compound & symmetry & case & method & remark & result \\
\hline
AlSi$_{12}$C$_{12}$NH & P$\bar{3}$m1, No. 164 & - & r2SCAN+rVV10 & - & net magnetic moment μ 0.0 Bohr magnetons per atom \\
LiSrSb & Pnma, No. 62 & - & the study of doping limits (r2SCAN+rVV10, against HSE06's band edges) & - & p-type Fermi-level pinning energy above the valence-band maximum -0.99 eV; n-type pinning energy below the CBM -0.41 eV \\
SbTe2 & P63mc & - & r2SCAN+D4 & - & crystallographic density D$_{x}$ 6.35 g cm⁻³; total density of states (TDOS) at E$_{F}$ 0.658 per eV per atom \\
Pb3Hf5Si8O32 & P-4m2 & - & r2SCAN+rVV10 & - & net magnetic moment μ 0.0 Bohr magnetons per atom \\
LiAgScInO4 & P21/m & (001) surface & r2SCAN & - & surface energy σ 0.7 J/m2 \\
K$_{2}$SrO$_{2}$ & Pbcn, No. 60 & elements: metals & HSE06 & - & formation energy E$_{f}$ of the most favorable swap defect between two different elements 0.33 eV \\
(001) Nb$_{7}$Pd$_{4}$Pt$_{12}$Au$_{4}$ surface & Cm, No. 8 & - & RPBE & on the Pd2Au side of (001), O next to Pd, H to Au and Pd & dissociative adsorption barrier of gas-phase H$_{2}$O (RPBE) 1.49 eV; E$_{TS}$ for H$_{2}$O dissociation in RPBE 1.49 eV \\
Zr$_{3}$Sn$_{2}$C$_{2}$ & R$\bar{3}$m, No. 166 & - & r2SCAN & - & modulus of rigidity 83.8 GPa; E 208 GPa \\